Relaxed structures from a DFT study of these cases:
- a layer of atomic N on the Al-terminated Al3Ti(110) surface; 10.0 N atoms/nm²
- subsurface interstitial N under the Al-terminated Al3Ti(110) surface
- inward diffusion of N at the Al-terminated Al3Ti(110) surface
- outward diffusion of N at the Al-terminated Al3Ti(110) surface
- the transition state for diffusion of N into the Al-terminated Al3Ti(110) surface

They can include metastable forms, forms that only their symmetry keeps from distorting, and reference structures, such as a clean host or a free molecule. Many lattices were held, and may come from another functional. Learned potentials proposed many of the starting structures, and made any amorphous part.

A slab (42 Al, 7 N and 12 Ti atoms), relaxed in rev-vdW-DF2 with the first 18 atoms held:
61
Lattice="9.1961 0 0 -4.0263 7.6053 0 0 0 24.3" pbc="T T F"
Al 4.598 0 5.5
Al 6.992 1.268 5.5
Al 0.191 2.535 5.5
Al 2.585 3.803 5.5
Al 4.979 5.07 5.5
Al -1.823 6.338 5.5
Ti 0 0 6.854
Al 2.394 1.268 6.854
Ti 4.789 2.535 6.854
Al -2.013 3.803 6.854
Ti 0.381 5.07 6.854
Al 2.776 6.338 6.854
Al 4.598 0 8.209
Al 6.992 1.268 8.209
Al 0.191 2.535 8.209
Al 2.585 3.803 8.209
Al 4.979 5.07 8.209
Al -1.823 6.338 8.209
Al 4.793 2.534 9.549
Ti 2.396 1.266 9.595
Al 0.384 5.065 9.583
Al 5.168 7.602 9.553
Ti 7.18 3.801 9.671
Ti 2.778 6.339 9.667
Al 0.184 2.545 10.928
Al 2.581 3.814 10.925
Al -1.81 6.327 10.917
Al 0.574 7.588 10.914
Al 6.989 1.269 10.956
Al 4.979 5.074 10.956
Ti 0.013 0.011 12.219
Al 2.382 1.292 12.239
Ti 4.772 2.531 12.209
Ti 0.386 5.061 12.323
Al 2.77 6.33 12.45
Al -2.006 3.805 12.457
Al 4.594 0.084 13.555
Al 0.225 2.533 13.635
Al 2.582 3.778 13.626
Al -1.879 6.398 13.564
Al 6.99 1.271 13.676
Al 4.987 5.09 13.68
Al 9.014 0.031 14.882
Ti 2.443 1.226 14.931
Al 4.911 2.714 14.86
Ti -1.95 4.12 15.622
Al -0.198 6.191 15.58
Ti 2.497 6.488 15.602
Al 2.547 3.598 16.427
Al 0.401 2.438 16.453
N 3.055 0.037 16.636
N 4.275 2.755 16.74
N 0.109 0.542 16.781
N -1.338 2.853 16.841
N 3.195 5.262 16.818
Al 7.519 1.091 16.939
Al 4.841 4.544 16.89
N 6.035 0.129 17.037
N -2.724 5.221 17.043
Al 4.496 0.993 17.097
Al -2.568 6.98 17.099

A slab (42 Al, 7 N and 12 Ti atoms), relaxed in rev-vdW-DF2 with the first 18 atoms held:
61
Lattice="9.1961 0 0 -4.0263 7.6053 0 0 0 24.3" pbc="T T F"
Al 4.598 0 5.5
Al 6.992 1.268 5.5
Al 0.191 2.535 5.5
Al 2.585 3.803 5.5
Al 4.979 5.07 5.5
Al -1.823 6.338 5.5
Ti 0 0 6.854
Al 2.394 1.268 6.854
Ti 4.789 2.535 6.854
Al -2.013 3.803 6.854
Ti 0.381 5.07 6.854
Al 2.776 6.338 6.854
Al 4.598 0 8.209
Al 6.992 1.268 8.209
Al 0.191 2.535 8.209
Al 2.585 3.803 8.209
Al 4.979 5.07 8.209
Al -1.823 6.338 8.209
Al 4.791 2.539 9.547
Al 9.192 0 9.554
Ti 2.393 1.27 9.596
Al 0.378 5.075 9.583
Ti 7.179 3.802 9.672
Ti 2.778 6.34 9.666
Al 0.188 2.552 10.919
Al 2.571 3.814 10.914
Al -1.819 6.327 10.931
Al 0.578 7.595 10.923
Al 6.994 1.266 10.955
Al 4.977 5.067 10.956
Ti 0.014 0.005 12.222
Al 2.406 1.244 12.24
Ti 4.773 2.523 12.204
Ti 0.374 5.079 12.324
Al 2.762 6.339 12.448
Al -2.01 3.807 12.459
Al 4.575 0.017 13.62
Al 0.212 2.456 13.568
Al 2.653 3.757 13.554
Al -1.803 6.369 13.642
Al 7.014 1.264 13.681
Al 4.981 5.075 13.676
Al 5.013 2.559 14.849
Ti 2.4 1.34 14.933
Al 5.104 7.444 14.889
Ti -1.715 3.692 15.628
Al 0.984 3.966 15.58
Ti 2.747 6.025 15.598
Al 4.408 0.082 16.412
Al -1.793 6.582 16.47
N 1.744 2.511 16.64
N 4.671 1.988 16.715
N 2.122 7.295 16.808
N -3.529 7.396 16.796
Al 6.476 1.456 16.864
N -2.419 4.907 16.851
N -1.247 2.427 17.044
N 3.497 4.922 17.038
Al 5.126 5.611 16.958
Al 0.295 1.566 17.099
Al 3.346 3.164 17.097

A slab (42 Al, 7 N and 12 Ti atoms), relaxed in rev-vdW-DF2 with the first 18 atoms held:
61
Lattice="9.1961 0 0 -4.0263 7.6053 0 0 0 24.3" pbc="T T F"
Al 4.598 0 5.5
Al 6.992 1.268 5.5
Al 0.191 2.535 5.5
Al 2.585 3.803 5.5
Al 4.979 5.07 5.5
Al -1.823 6.338 5.5
Ti 0 0 6.854
Al 2.394 1.268 6.854
Ti 4.789 2.535 6.854
Al -2.013 3.803 6.854
Ti 0.381 5.07 6.854
Al 2.776 6.338 6.854
Al 4.598 0 8.209
Al 6.992 1.268 8.209
Al 0.191 2.535 8.209
Al 2.585 3.803 8.209
Al 4.979 5.07 8.209
Al -1.823 6.338 8.209
Ti 2.403 1.271 9.625
Al 4.788 2.539 9.553
Ti 7.173 3.803 9.642
Al 0.379 5.074 9.558
Ti 2.778 6.332 9.631
Al -4.017 7.6 9.592
Al 4.597 0.013 10.927
Al 7.004 1.276 10.942
Al 0.192 2.549 10.909
Al 2.593 3.781 10.941
Al 4.994 5.066 10.968
Al -1.811 6.344 10.95
Ti 4.796 2.535 12.208
Ti 0.42 5.073 12.225
Ti 0.025 0.013 12.319
Al 2.796 6.334 12.323
Al 2.412 1.284 12.399
Al -2.014 3.855 12.441
Al 0.142 2.503 13.544
Al 4.577 0.03 13.615
Al 6.935 1.272 13.65
Al 4.913 5.049 13.74
Al -1.886 6.383 13.659
Al 2.593 3.703 13.754
Al -0.161 4.808 14.845
Al 4.665 2.498 14.937
Ti 2.601 6.345 15.014
Al 9.054 0.073 15.05
N 2.873 2.847 15.525
Ti 6.836 3.755 16.15
N 1.036 5.39 16.127
Al 6.625 1.043 16.317
Al 4.471 5.346 16.512
N 0.803 0.591 16.619
Al 2.202 4.185 16.831
Al 0.701 7.044 16.812
Ti 2.532 1.589 16.936
Al -2.259 6.677 17.21
N 7.488 2.378 17.264
N 6.125 5.098 17.263
Al 0.026 2.092 17.462
N -0.76 7.541 17.693
N 1.578 2.868 17.97

A slab (42 Al, 7 N and 12 Ti atoms), relaxed in rev-vdW-DF2 with the first 18 atoms held:
61
Lattice="9.1961 0 0 -4.0263 7.6053 0 0 0 24.3" pbc="T T F"
Al 4.598 0 5.5
Al 6.992 1.268 5.5
Al 0.191 2.535 5.5
Al 2.585 3.803 5.5
Al 4.979 5.07 5.5
Al -1.823 6.338 5.5
Ti 0 0 6.854
Al 2.394 1.268 6.854
Ti 4.789 2.535 6.854
Al -2.013 3.803 6.854
Ti 0.381 5.07 6.854
Al 2.776 6.338 6.854
Al 4.598 0 8.209
Al 6.992 1.268 8.209
Al 0.191 2.535 8.209
Al 2.585 3.803 8.209
Al 4.979 5.07 8.209
Al -1.823 6.338 8.209
Al 4.791 2.539 9.546
Al 9.192 0.001 9.555
Ti 2.394 1.271 9.596
Al 0.378 5.075 9.583
Ti 7.18 3.802 9.673
Ti 2.778 6.34 9.665
Al 0.189 2.551 10.919
Al 2.572 3.815 10.913
Al -1.818 6.328 10.932
Al 0.579 7.595 10.922
Al 6.995 1.266 10.955
Al 4.978 5.068 10.956
Ti 0.015 0.005 12.223
Al 2.407 1.245 12.24
Ti 4.773 2.523 12.203
Ti 0.375 5.079 12.323
Al 2.763 6.339 12.448
Al -2.009 3.806 12.46
Al 4.578 0.019 13.617
Al 0.216 2.455 13.57
Al 2.656 3.759 13.553
Al -1.8 6.369 13.643
Al 7.017 1.265 13.682
Al 4.983 5.078 13.675
Al 5.02 2.567 14.844
Ti 2.409 1.343 14.933
Al 5.111 7.445 14.891
Ti -1.71 3.696 15.635
Al 0.988 3.967 15.581
Ti 2.752 6.024 15.598
Al 4.411 0.079 16.405
Al -1.792 6.586 16.472
N 1.747 2.511 16.641
N 4.671 1.986 16.704
N 2.124 7.293 16.806
N -3.529 7.397 16.801
Al 6.478 1.455 16.854
N -2.414 4.91 16.859
N -1.246 2.427 17.048
N 3.502 4.921 17.038
Al 5.13 5.612 16.966
Al 0.297 1.568 17.1
Al 3.35 3.163 17.096

A slab (42 Al, 7 N and 12 Ti atoms), relaxed in rev-vdW-DF2 with the first 18 atoms held:
61
Lattice="9.1961 0 0 -4.0263 7.6053 0 0 0 24.3" pbc="T T F"
Al 4.598 0 5.5
Al 6.992 1.268 5.5
Al 0.191 2.535 5.5
Al 2.585 3.803 5.5
Al 4.979 5.07 5.5
Al -1.823 6.338 5.5
Ti 0 0 6.854
Al 2.394 1.268 6.854
Ti 4.789 2.535 6.854
Al -2.013 3.803 6.854
Ti 0.381 5.07 6.854
Al 2.776 6.338 6.854
Al 4.598 0 8.209
Al 6.992 1.268 8.209
Al 0.191 2.535 8.209
Al 2.585 3.803 8.209
Al 4.979 5.07 8.209
Al -1.823 6.338 8.209
Al 4.791 2.537 9.539
Ti 2.401 1.264 9.632
Al 0.37 5.076 9.6
Ti 2.772 6.339 9.592
Al -4.021 7.601 9.562
Ti 7.175 3.812 9.668
Al 6.992 1.272 10.927
Al 0.187 2.542 10.921
Al 2.58 3.803 10.926
Al 4.977 5.077 10.929
Al 0.573 7.59 10.927
Al -1.821 6.331 11.039
Ti 9.181 0.012 12.247
Ti 4.796 2.518 12.178
Al 2.395 1.262 12.334
Al 2.757 6.345 12.255
Ti 0.389 5.04 12.379
Al 7.168 3.824 12.478
Al 6.962 1.198 13.633
Al 0.168 2.539 13.574
Al 2.674 3.857 13.599
Al 4.982 5.167 13.612
Al 0.553 7.575 13.623
Al -1.793 6.238 14.001
Al 4.902 2.6 14.726
Al -0.077 0.176 14.917
Ti 2.761 6.262 15.015
Ti 2.406 1.467 15.138
Al 0.579 4.608 15.416
Al 0.752 7.328 16.386
N 1.522 3.127 16.462
N 5.049 3.183 16.523
Al 3.231 3.828 16.481
Ti 6.726 4.256 16.568
N 3.202 0.619 16.674
N 0.198 0.376 16.838
N 3.188 5.645 16.783
Al -2.136 7.034 16.89
Al 0.059 2.201 16.993
Al 6.094 1.763 17.351
N 7.627 2.814 17.417
Al 4.663 6.383 17.439
N -2.901 5.605 17.763

A slab (42 Al, 7 N and 12 Ti atoms), relaxed in rev-vdW-DF2 with the first 18 atoms held:
61
Lattice="9.1961 0 0 -4.0263 7.6053 0 0 0 24.3" pbc="T T F"
Al 4.598 0 5.5
Al 6.992 1.268 5.5
Al 0.191 2.535 5.5
Al 2.585 3.803 5.5
Al 4.979 5.07 5.5
Al -1.823 6.338 5.5
Ti 0 0 6.854
Al 2.394 1.268 6.854
Ti 4.789 2.535 6.854
Al -2.013 3.803 6.854
Ti 0.381 5.07 6.854
Al 2.776 6.338 6.854
Al 4.598 0 8.209
Al 6.992 1.268 8.209
Al 0.191 2.535 8.209
Al 2.585 3.803 8.209
Al 4.979 5.07 8.209
Al -1.823 6.338 8.209
Ti 2.41 1.268 9.593
Al 4.8 2.542 9.562
Al 0.377 5.072 9.587
Ti 2.769 6.339 9.647
Al 5.17 7.603 9.557
Ti 7.181 3.805 9.655
Al 4.607 0.009 10.932
Al 0.201 2.533 10.865
Al 2.591 3.808 10.948
Al 4.981 5.083 10.936
Al -1.809 6.328 10.934
Al 7.004 1.275 10.972
Ti 0.044 0.012 12.247
Al 2.435 1.294 12.24
Ti 4.821 2.561 12.25
Ti 0.384 5.048 12.33
Al 2.758 6.386 12.371
Al 7.169 3.826 12.473
Al 0.167 2.504 13.454
Al 4.905 5.125 13.629
Al -1.835 6.339 13.63
Al 4.568 0.059 13.671
Al 6.975 1.276 13.728
Al 2.514 3.821 13.693
Ti 2.251 1.24 14.94
Al 4.691 2.682 14.913
Al 4.994 7.526 14.942
Al 0.03 5.024 15.076
Ti 2.696 6.308 15.211
N 2.863 2.938 15.466
N 0.903 0.67 16.347
Al 0.407 7.463 16.303
N 5.63 3.314 16.386
N 0.161 3.786 16.619
Al 1.989 4.065 16.619
Al 4.877 5.055 16.748
N 3.096 5.463 16.903
Al -1.976 6.924 16.973
Al -0.108 1.988 17.075
Al 6.072 1.601 17.176
Ti -1.854 3.991 17.153
N -2.81 5.523 17.743
N 7.568 2.215 17.996

A slab (42 Al, 7 N and 12 Ti atoms), relaxed in rev-vdW-DF2 with the first 18 atoms held:
61
Lattice="9.1961 0 0 -4.0263 7.6053 0 0 0 24.3" pbc="T T F"
Al 4.598 0 5.5
Al 6.992 1.268 5.5
Al 0.191 2.535 5.5
Al 2.585 3.803 5.5
Al 4.979 5.07 5.5
Al -1.823 6.338 5.5
Ti 0 0 6.854
Al 2.394 1.268 6.854
Ti 4.789 2.535 6.854
Al -2.013 3.803 6.854
Ti 0.381 5.07 6.854
Al 2.776 6.338 6.854
Al 4.598 0 8.209
Al 6.992 1.268 8.209
Al 0.191 2.535 8.209
Al 2.585 3.803 8.209
Al 4.979 5.07 8.209
Al -1.823 6.338 8.209
Al 0.002 0 9.529
Ti 2.387 1.276 9.646
Al 4.782 2.552 9.572
Ti -2.012 3.803 9.648
Al 0.385 5.071 9.577
Ti 2.781 6.332 9.671
Al 4.61 0.004 10.933
Al 7.009 1.258 10.889
Al 0.191 2.552 10.941
Al -1.807 6.332 10.893
Al 2.583 3.81 10.962
Al 4.997 5.065 10.972
Ti 0.05 0.011 12.152
Ti 4.789 2.529 12.251
Ti 0.393 5.074 12.287
Al 2.407 1.278 12.383
Al -1.996 3.81 12.422
Al 2.815 6.311 12.466
Al 6.994 1.266 13.537
Al -1.854 6.354 13.515
Al 0.172 2.473 13.624
Al 0.552 7.55 13.612
Al 2.586 3.759 13.711
Al 4.966 4.962 13.751
Al 4.909 7.385 14.743
Al 4.944 2.325 14.9
Ti 2.363 0.987 15.433
Ti 7.302 3.356 15.68
Al 0.78 3.872 15.802
Ti 2.645 5.846 15.754
Al -1.143 5.972 16.014
Al 6.959 0.773 16.158
N 0.718 5.659 16.333
N -3.245 7.525 16.434
Al 0.633 7.582 16.417
N 4.096 1.771 16.513
Al 5.333 5.708 16.695
N -2.316 4.802 16.778
N 1.566 2.651 16.985
N 7.774 2.114 17.064
Al 3.249 3.259 17.135
N 3.684 5.023 17.132
Al 0.239 1.5 17.227

A slab (42 Al, 7 N and 12 Ti atoms), relaxed in rev-vdW-DF2 with the first 18 atoms held:
61
Lattice="9.1961 0 0 -4.0263 7.6053 0 0 0 24.3" pbc="T T F"
Al 4.598 0 5.5
Al 6.992 1.268 5.5
Al 0.191 2.535 5.5
Al 2.585 3.803 5.5
Al 4.979 5.07 5.5
Al -1.823 6.338 5.5
Ti 0 0 6.854
Al 2.394 1.268 6.854
Ti 4.789 2.535 6.854
Al -2.013 3.803 6.854
Ti 0.381 5.07 6.854
Al 2.776 6.338 6.854
Al 4.598 0 8.209
Al 6.992 1.268 8.209
Al 0.191 2.535 8.209
Al 2.585 3.803 8.209
Al 4.979 5.07 8.209
Al -1.823 6.338 8.209
Ti 2.41 1.262 9.62
Al 4.788 2.545 9.553
Al 0.374 5.081 9.582
Ti 2.775 6.342 9.63
Al -4.016 7.591 9.569
Ti 7.175 3.811 9.65
Al 6.985 1.277 10.902
Al 0.181 2.541 10.878
Al 2.579 3.811 10.927
Al 4.971 5.079 10.955
Al -1.81 6.315 10.987
Al 0.583 7.596 10.961
Ti 4.775 2.531 12.213
Al 2.422 1.244 12.307
Ti 0.386 5.051 12.317
Al 2.755 6.356 12.34
Ti -3.991 7.595 12.28
Al 7.154 3.836 12.429
Al 0.202 2.494 13.47
Al 6.91 1.281 13.562
Al 2.598 3.856 13.567
Al 4.97 5.122 13.69
Al 0.487 7.593 13.727
Al -1.686 6.148 13.985
Al 9.024 0.069 14.891
Al 5.04 2.762 14.912
Ti 2.329 1.52 15.038
Ti 2.698 6.311 15.213
Al 0.421 4.567 15.256
N -1.284 5.203 15.696
Al 6.755 1.17 16.29
N 3.793 2.174 16.285
N 1.18 3.222 16.41
Al 4.333 0.325 16.546
N 0.703 0.201 16.641
Al 2.89 3.741 16.648
Ti 6.836 3.978 16.704
N 3.184 5.525 16.878
Al -1.76 6.585 17.019
Al 0.14 1.939 17.081
Al 4.834 6.207 17.179
N 7.628 2.349 17.399
N 6.251 5.331 17.861

A slab (42 Al, 7 N and 12 Ti atoms), relaxed in rev-vdW-DF2 with the first 18 atoms held:
61
Lattice="9.1961 0 0 -4.0263 7.6053 0 0 0 24.3" pbc="T T F"
Al 4.598 0 5.5
Al 6.992 1.268 5.5
Al 0.191 2.535 5.5
Al 2.585 3.803 5.5
Al 4.979 5.07 5.5
Al -1.823 6.338 5.5
Ti 0 0 6.854
Al 2.394 1.268 6.854
Ti 4.789 2.535 6.854
Al -2.013 3.803 6.854
Ti 0.381 5.07 6.854
Al 2.776 6.338 6.854
Al 4.598 0 8.209
Al 6.992 1.268 8.209
Al 0.191 2.535 8.209
Al 2.585 3.803 8.209
Al 4.979 5.07 8.209
Al -1.823 6.338 8.209
Al 4.783 2.543 9.544
Ti 2.401 1.266 9.634
Ti 7.179 3.805 9.62
Al 0.379 5.076 9.575
Ti 2.776 6.34 9.641
Al -4.023 7.599 9.574
Al 6.981 1.269 10.904
Al 0.189 2.545 10.929
Al 2.581 3.821 10.942
Al 4.987 5.07 10.919
Al 0.566 7.588 10.937
Al -1.821 6.317 10.998
Ti 4.776 2.526 12.203
Ti 0.016 0.023 12.287
Al 2.396 1.298 12.327
Al -2.009 3.798 12.336
Ti 0.371 5.063 12.299
Al 2.73 6.361 12.369
Al 6.963 1.247 13.574
Al 0.207 2.62 13.636
Al 2.692 3.844 13.603
Al 4.967 5.277 13.594
Al 0.509 7.551 13.665
Al -1.758 6.154 13.905
Al 5.437 3.016 14.7
Al -0.109 0.299 14.895
Ti 2.389 1.438 15.048
N 6.218 4.85 15.1
Ti 2.873 6.344 15.317
Al 0.981 4.383 15.674
Al 4.599 0.162 16.295
N 4.863 2.218 16.349
Al 6.764 1.366 16.43
Ti -1.649 4.15 16.499
N 0.869 0.176 16.583
N 1.87 2.894 16.699
N 3.737 5.327 16.685
Al 5.491 5.873 16.651
Al 3.568 3.501 16.768
Al 0.43 1.904 17.139
N -1.266 2.453 17.321
Al -1.536 7.094 17.411
N -2.217 5.431 17.714

A slab (42 Al, 7 N and 12 Ti atoms), relaxed in rev-vdW-DF2 with the first 18 atoms held:
61
Lattice="9.1961 0 0 -4.0263 7.6053 0 0 0 24.3" pbc="T T F"
Al 4.598 0 5.5
Al 6.992 1.268 5.5
Al 0.191 2.535 5.5
Al 2.585 3.803 5.5
Al 4.979 5.07 5.5
Al -1.823 6.338 5.5
Ti 0 0 6.854
Al 2.394 1.268 6.854
Ti 4.789 2.535 6.854
Al -2.013 3.803 6.854
Ti 0.381 5.07 6.854
Al 2.776 6.338 6.854
Al 4.598 0 8.209
Al 6.992 1.268 8.209
Al 0.191 2.535 8.209
Al 2.585 3.803 8.209
Al 4.979 5.07 8.209
Al -1.823 6.338 8.209
Al -4.017 7.587 9.535
Ti 2.397 1.264 9.643
Al 4.781 2.544 9.553
Al 0.372 5.082 9.599
Ti 7.173 3.813 9.652
Ti 2.78 6.331 9.661
Al 6.989 1.266 10.837
Al 0.174 2.553 10.902
Al 2.57 3.803 10.931
Al 4.976 5.065 10.972
Al -1.81 6.328 10.967
Al 0.586 7.585 10.973
Ti 0.034 0.004 12.174
Ti 4.745 2.493 12.218
Al 2.406 1.211 12.357
Al -2.044 3.877 12.437
Ti 0.381 5.087 12.382
Al 2.764 6.35 12.396
Al 6.941 1.364 13.406
Al 0.154 2.429 13.518
Al 2.567 3.751 13.575
Al 4.976 5.091 13.745
Al -1.798 6.368 13.742
Al 0.577 7.518 13.93
Al 4.873 7.585 14.773
Al 4.833 2.649 14.87
Ti 2.144 1.43 15.176
Ti 2.649 5.972 15.303
Al 0.617 4.072 15.461
N 1.361 7.372 15.774
Al 6.735 1.031 15.921
Ti 7.13 3.731 15.905
N 3.873 2.109 16.397
N 0.57 0.034 16.564
Al 4.97 5.816 16.727
Al -1.793 6.609 16.676
N 1.27 2.888 16.816
Al 4.189 0.405 17.036
Al 2.923 3.526 17.018
N 3.263 5.292 17.004
Al -0.01 1.701 17.145
N 7.475 2.206 17.079
N -2.632 5.027 17.097

A slab (42 Al, 7 N and 12 Ti atoms), relaxed in rev-vdW-DF2 with the first 18 atoms held:
61
Lattice="9.1961 0 0 -4.0263 7.6053 0 0 0 24.3" pbc="T T F"
Al 4.598 0 5.5
Al 6.992 1.268 5.5
Al 0.191 2.535 5.5
Al 2.585 3.803 5.5
Al 4.979 5.07 5.5
Al -1.823 6.338 5.5
Ti 0 0 6.854
Al 2.394 1.268 6.854
Ti 4.789 2.535 6.854
Al -2.013 3.803 6.854
Ti 0.381 5.07 6.854
Al 2.776 6.338 6.854
Al 4.598 0 8.209
Al 6.992 1.268 8.209
Al 0.191 2.535 8.209
Al 2.585 3.803 8.209
Al 4.979 5.07 8.209
Al -1.823 6.338 8.209
Al 4.792 2.552 9.537
Al 5.172 7.599 9.55
Ti 2.408 1.262 9.609
Al 0.37 5.076 9.6
Ti 2.772 6.333 9.62
Ti 7.175 3.815 9.727
Al 6.987 1.261 10.883
Al 0.194 2.533 10.905
Al 2.572 3.802 10.908
Al 0.582 7.586 10.934
Al 4.953 5.086 10.965
Al -1.828 6.311 10.975
Ti -0.022 0.044 12.226
Ti 4.787 2.509 12.171
Al 2.435 1.236 12.261
Al 2.744 6.309 12.325
Ti 0.356 5.011 12.397
Al 7.116 3.874 12.617
Al 6.895 1.18 13.521
Al 0.296 2.394 13.538
Al 2.672 3.788 13.539
Al -1.89 6.49 13.695
Al 0.521 7.53 13.685
Al 4.966 5.14 13.752
N -0.714 3.922 14.08
Al 4.98 2.591 14.793
Al 9.039 0.048 14.875
Ti 2.379 1.371 15.031
Ti 2.733 6.231 15.228
Al 0.576 4.594 15.377
Ti -2.03 3.84 15.834
Al 6.807 1.058 16.244
N 3.989 2.068 16.323
N 1.366 3.072 16.314
Al 4.452 0.197 16.49
Al -1.698 6.595 16.587
N 0.705 0.136 16.666
Al 3.05 3.586 16.715
N 3.301 5.371 16.885
Al 4.994 5.997 16.898
Al 0.227 1.891 17.019
N 7.726 2.413 17.001
N -2.654 5.092 17.071

A slab (42 Al, 7 N and 12 Ti atoms), relaxed in rev-vdW-DF2 with the first 18 atoms held:
61
Lattice="9.1961 0 0 -4.0263 7.6053 0 0 0 24.3" pbc="T T F"
Al 4.598 0 5.5
Al 6.992 1.268 5.5
Al 0.191 2.535 5.5
Al 2.585 3.803 5.5
Al 4.979 5.07 5.5
Al -1.823 6.338 5.5
Ti 0 0 6.854
Al 2.394 1.268 6.854
Ti 4.789 2.535 6.854
Al -2.013 3.803 6.854
Ti 0.381 5.07 6.854
Al 2.776 6.338 6.854
Al 4.598 0 8.209
Al 6.992 1.268 8.209
Al 0.191 2.535 8.209
Al 2.585 3.803 8.209
Al 4.979 5.07 8.209
Al -1.823 6.338 8.209
Ti 2.407 1.263 9.64
Al 4.793 2.54 9.555
Ti -2.013 3.805 9.646
Al 0.374 5.069 9.581
Ti 2.767 6.339 9.602
Al -4.019 7.598 9.565
Al 6.994 1.275 10.943
Al 0.189 2.531 10.902
Al 2.587 3.808 10.945
Al 4.981 5.08 10.9
Al 0.572 7.6 10.926
Al -1.814 6.319 10.998
Ti 4.804 2.541 12.219
Ti 0.383 5.04 12.315
Al 2.743 6.354 12.281
Ti 5.186 7.572 12.269
Al 2.394 1.285 12.357
Al 7.163 3.832 12.424
Al 0.153 2.529 13.518
Al 4.906 5.092 13.541
Al 0.492 7.583 13.634
Al 6.888 1.252 13.661
Al 2.6 3.836 13.658
Al -1.742 6.129 13.953
Al 4.699 2.491 14.837
Al 8.992 0.152 14.857
Ti 2.143 1.497 15.146
Ti 2.681 6.298 15.072
Al 0.427 4.644 15.352
N -1.417 5.211 15.681
Al 0.487 7.486 16.268
N 1.396 3.183 16.521
Al 3.129 3.93 16.471
N 0.493 0.37 16.633
N 4.965 3.243 16.593
N 3.248 5.766 16.806
Ti 6.685 4.187 16.912
Al -1.851 6.783 16.884
Al 0.017 2.127 17.073
Al 5.942 1.683 17.287
Al 4.793 6.459 17.4
N 7.542 2.571 17.575
N -2.893 5.675 18.003

A slab (42 Al, 7 N and 12 Ti atoms), relaxed in rev-vdW-DF2 with the first 18 atoms held:
61
Lattice="9.1961 0 0 -4.0263 7.6053 0 0 0 24.3" pbc="T T F"
Al 4.598 0 5.5
Al 6.992 1.268 5.5
Al 0.191 2.535 5.5
Al 2.585 3.803 5.5
Al 4.979 5.07 5.5
Al -1.823 6.338 5.5
Ti 0 0 6.854
Al 2.394 1.268 6.854
Ti 4.789 2.535 6.854
Al -2.013 3.803 6.854
Ti 0.381 5.07 6.854
Al 2.776 6.338 6.854
Al 4.598 0 8.209
Al 6.992 1.268 8.209
Al 0.191 2.535 8.209
Al 2.585 3.803 8.209
Al 4.979 5.07 8.209
Al -1.823 6.338 8.209
Al -4.022 7.595 9.548
Al 4.778 2.543 9.558
Ti 7.171 3.811 9.629
Al 0.378 5.075 9.571
Ti 2.782 6.336 9.628
Ti 2.391 1.261 9.672
Al 6.992 1.271 10.88
Al 0.174 2.576 10.905
Al 2.589 3.809 10.941
Al 0.611 7.583 10.934
Al 4.978 5.076 10.955
Al -1.806 6.312 10.989
Ti 0.028 0.053 12.229
Ti 4.769 2.514 12.223
Al 2.492 1.188 12.337
Ti 0.427 5.061 12.286
Al 7.158 3.81 12.351
Al 2.798 6.374 12.354
Al 7.021 1.276 13.556
Al 0.121 2.661 13.635
Al 2.713 3.951 13.61
Al 5.103 5.188 13.697
Al 0.626 7.55 13.698
N 1.198 0.968 13.778
Al -1.488 5.927 14.015
Al 5.284 2.777 14.834
Al -3.941 7.564 14.952
Ti 2.597 1.682 15.085
Ti 2.895 6.274 15.296
Al 0.791 4.463 15.572
Al 7.043 1.128 16.244
N 4.253 2.134 16.311
Ti -1.832 3.89 16.303
Al 4.645 0.233 16.445
N 1.639 3.009 16.618
N 0.822 0.104 16.751
Al -1.53 6.646 16.753
Al 3.316 3.624 16.856
N 3.515 5.42 16.955
Al 0.4 1.855 17.187
Al 5.183 6.031 17.188
N 7.887 2.35 17.305
N -2.456 5.174 17.482

A slab (42 Al, 7 N and 12 Ti atoms), relaxed in rev-vdW-DF2 with the first 18 atoms held:
61
Lattice="9.1961 0 0 -4.0263 7.6053 0 0 0 24.3" pbc="T T F"
Al 4.598 0 5.5
Al 6.992 1.268 5.5
Al 0.191 2.535 5.5
Al 2.585 3.803 5.5
Al 4.979 5.07 5.5
Al -1.823 6.338 5.5
Ti 0 0 6.854
Al 2.394 1.268 6.854
Ti 4.789 2.535 6.854
Al -2.013 3.803 6.854
Ti 0.381 5.07 6.854
Al 2.776 6.338 6.854
Al 4.598 0 8.209
Al 6.992 1.268 8.209
Al 0.191 2.535 8.209
Al 2.585 3.803 8.209
Al 4.979 5.07 8.209
Al -1.823 6.338 8.209
Al 4.782 2.542 9.524
Al -4.017 7.595 9.531
Ti 7.169 3.803 9.639
Al 0.38 5.065 9.591
Ti 2.786 6.335 9.635
Ti 2.398 1.272 9.71
Al 6.994 1.268 10.874
Al 0.174 2.549 10.938
Al 2.572 3.813 10.954
Al 4.973 5.066 10.962
Al -1.821 6.331 10.951
Al 0.577 7.595 10.962
Ti 4.823 2.512 12.13
Ti 5.144 7.575 12.154
Ti 0.367 5.092 12.332
Al 7.128 3.886 12.417
Al 2.734 6.379 12.355
Al 2.435 1.189 12.482
Al 6.976 1.279 13.549
Al 0.118 2.618 13.59
Al 2.614 3.933 13.625
Al -1.833 6.335 13.712
Al 4.983 5.058 13.759
Al 0.579 7.527 13.801
N 1.936 2.202 14.039
Al 9.047 0.059 14.768
Al 5.001 2.553 14.802
Ti 2.802 6.212 15.286
Al 0.675 4.466 15.587
Ti 2.311 1.318 15.671
Ti -2.01 3.84 15.925
Al 6.926 1.084 16.222
N 4.026 2.158 16.408
Al -1.146 6.264 16.417
N 0.649 0.355 16.546
Al 4.638 0.352 16.774
N 1.491 3.097 16.779
Al 3.179 3.733 16.883
Al 5.204 6.177 16.909
N 3.514 5.506 16.971
N -2.504 5.202 17.1
Al 0.14 2.023 17.208
N 7.628 2.465 17.178
